DFT results

crystal  functional  remark  band offset CBM(second layer) − CBM(first layer) [eV]
In<sub>0.1875</sub>Ga<sub>0.8125</sub>P<sub>0.8125</sub>Sb<sub>0.1875</sub>/Ge, (110) orientation, at the in-plane lattice constant of Ge  HSE06 + spin-orbit coupling  this method failed a lab check: barrier for electrons  -0.305